Calculated properties

compound, case, method, remark, electric quadrupole interaction constant eQV_zz/h of O-17 [MHz]
alpha-aluminum oxide, "F_O-Ge_Al associate, charge +1, spin 1/2, about C1 symmetry, nucleus: O with 3 Al at 1.86 to 1.96 Å and 1 Ge at 1.91 Å, 1.91 Å from the atom with the most spin", DD-PBE0 on HSE06 geometries, "this charge is never the stable one; the sign means little, as η is near 1", -3.07